First-principles data

With DFT (PBEsol), we obtain for the band of the Ge-H stretch of GeH bonded to Ge and two Si (one mode per cell) at the reacting site after the step PH3(g) → PH2* + H* (at the two atoms of one dimer (bare Ge and bare Ge)) on adsorbate-free Si(001)-(2x1) (2.4 nm² supercell) (remark: the product may have lower forms) a harmonic frequency ω of 2015 cm⁻¹.
Calculations on the band of the antisymmetric Si-Cl stretch of Cl bonded to Si (mixed with the motion of the slab's own bonds; the higher in wavenumber of 2 such; one mode per cell) at the reacting site after the step O-H* + SiCl4 → O-SiCl3* + HCl on amorphous SiO₂ slab bearing 4.1 OH per square nanometer of surface (1.5 nm² supercell) with DFT (PBEsol) (remark: such values missed their lab check in r2SCAN+rVV10; one small patch, and a learned potential made the glass; the product may have lower forms; less sure, as it couples to atoms that were held) yield a harmonic frequency ω of 625 cm⁻¹.